When CrFeCoAg [No. 216] is calculated with r2SCAN, the average DOS within approximately ±0.2 eV of the Fermi level is 0.814 states/eV per atom, the average Fermi velocity is 2.397 10⁵ m/s, the spin polarisation near the Fermi level is -31.47 % and the largest local spin magnetic moment μ$_{spin}$ is 3.141 μB.
We ran PBEsol on NbMoRuCo [No. 47] (-1.2% biaxial strain in the (001) plane) and found that its average DOS within approximately ±0.2 eV of the Fermi level is 1.054 states/eV per atom, its average Fermi velocity is 4.384 10⁵ m/s and its half-trace of the in-plane stress tensor (compression negative) is -3.200 GPa.